Calculations on the (001) surface of Cu2ScSi in Cmcm (film 6.3 angstroms in thickness) with r2SCAN+D3(BJ)-ATM yield a calculated E_g of 0.00 eV. Calculations on the (10-10) surface of Ga3ZnY3Ge2 in P-62m (film 6.1 angstroms in thickness) with hybrid DFT (HSE06) yield a calculated E_g of 0.00 eV. With HSEsol, we obtain for the (110) surface of AlNiGe in F-43m (film 9.9 angstroms in thickness) a calculated E_g of 0.00 eV. With hybrid DFT (HSE06), we obtain for the (001) surface of CuAg8 in P-1 (film 12.2 angstroms in thickness) a calculated E_g of 0.00 eV. Calculations on the (11-20) surface of Pt2CoRh in R-3m (film 4.0 angstroms in thickness) with HSEsol yield a calculated E_g of 0.00 eV. With r2SCANh, we obtain for Sn6Pb2Se7S in Cm a calculated E_g of 1.03 eV. With hybrid DFT (HSE06), we obtain for Ta3WMo2 in Cmmm a calculated E_g of 0.00 eV. With HISS, we obtain for the (100) surface of AuAgRb2H6 in I4/mmm (film 5.8 angstroms in thickness) a calculated E_g of 4.26 eV. With hybrid DFT (HSE06), we obtain for the (110) surface of PbYb in P4/mmm (film 12.5 angstroms in thickness) a calculated E_g of 0.00 eV. Calculations on the (0001) surface of Ir3V in P6_3/mmc (film 4.3 angstroms in thickness) with BLYP yield a calculated E_g of 0.00 eV. With HISS, we obtain for Zn3Zr in P6_3/mmc a calculated E_g of 0.00 eV. With DFT (r2SCAN), we obtain for Fr3HBrF in C2/m a calculated E_g of 2.81 eV. Calculations on the (001) surface of Bi2Pd5Sr in Immm (film 17.2 angstroms in thickness) with DFT (r2SCAN) yield a calculated E_g of 0.00 eV. Calculations on Be2SnPbSb4 in I-4 with hybrid DFT (HSE06) yield a calculated E_g of 0.00 eV. Calculations on the (001) surface of Au4Si in C2221 (7.8 Å film) with DFT-LDA yield a calculated E_g of 0.00 eV. With SOGGA, we obtain for the (100) surface of SnAg2BeTe4 in I-42m (film 12.1 angstroms in thickness) a calculated E_g of 0.55 eV. Calculations on the (010) surface of NiMoB2 in P2_1/m (film 9.1 angstroms in thickness) with DFT-LDA yield a calculated E_g of 0.00 eV. Calculations on a sheet of YInSe3 in P3m1 (1 layer) with N12-SX yield a calculated E_g of 1.21 eV. With HSEsol, we obtain for the (001) surface of HgP2 in P43212 (9.8 Å film) a calculated E_g of 1.85 eV. With hybrid DFT (HSE06), we obtain for the (010) surface of Ag2Mg5Ca in Immm (film 4.3 angstroms in thickness) a calculated E_g of 0.00 eV. Calculations on the (110) surface of AgPd2Zr in P4/mmm (film 9.7 angstroms in thickness) with HSE03 yield a calculated E_g of 0.00 eV. Calculations on Hf6N5 in C2/m with AM05 yield a calculated E_g of 0.00 eV. Calculations on Co2Ni3 in I4/mmm with r2SCAN+rVV10 yield a calculated E_g of 0.00 eV. Calculations on Bi2SrBaLi2 in P-3m1 with hybrid DFT (HSE06) yield a calculated E_g of 1.01 eV.